formula, case, method, change in the vacuum energy level from the adsorbate-free to the adsorbate-covered surface [eV]
bare monoclinic HfO2(-111), "intact adsorbed InMe3, coverage 0.76 per nm²", r2SCAN on r2SCAN+rVV10 geometries, -0.10